* Cd2Zn2Se3Te in C2: HSE06 computed bandgap 1.81 eV
* PdRbCsSi₂ in P3m1: LDA volume per atom 39.2 Å³ per atom
* BiNiNO in P4/nmm, under 12 GPa: N12 mean density of states in a window of roughly ±0.2 eV centred on EF 0.261 states/eV per atom
* Pt₄Co₃Mo in I4/mmm: WC net magnetic moment μ 0.69 μB per atom
* UO₂Br in Cmcm, under uniaxial strain of +2.4% in the [100] direction: MACE-MPA-0+D3(BJ) (machine-learned potential) strain energy per atom 11.67 meV/atom, uniaxial stress (+ tensile, − compressive) 7.446 GPa
* CdAu4As2 in R-3m: PBEsol density ρ 13.58 g/cm^3, mean NN distance 2.674 Å, unit cell dimension a 4.639 Å, lattice constant c 20.67 Å, average nearest-neighbor distance at the 14-coordinate Au site 3.087 Å
* GaCo₂CuTe₄ in I-42m: MACE-MPA-0 (machine-learned potential) (remark: not the ground state) softest optical mode frequency at q = 0 (negative if unstable) 69.26 cm^-1
* C₂H₆Mg in P2₁/c: HSE06+D3 volume per atom 8.3 Å³ per atom
* C2H6Cl5SeTa in Cmc21: PET-MAD-S 1.6+D3(BJ) (machine-learned potential) volume per atom 17.4 Å³ per atom
* Ni₃Pt₂Co₂ in Cmmm: MACE-MPA-0 (machine-learned potential) Voigt–Reuss–Hill shear modulus 71.37 GPa, VRH-averaged elastic modulus E 192.9 GPa, Voigt-Reuss-Hill Poisson ratio ν_VRH 0.351, longitudinal wave velocity of the polycrystalline aggregate 4.907 km/s, polycrystalline transverse sound velocity 2.350 km/s, θD from the mean sound velocity 338.5 K
* WCuCa₂O₆ in C2/m, using the Sr₂CuWO₆ cell parameters: HSE06 net magnetic moment μ 0.10 μB per atom
* Ca2Ni3CuGaSi in P3m1: PBEsol mean density of states in a window of roughly ±0.2 eV centred on EF 0.513 states/eV per atom, Voigt–Reuss–Hill shear modulus 40.13 GPa, VRH-averaged elastic modulus E 102.5 GPa, C11 199.1 GPa, C12 70.83 GPa, C13 24.36 GPa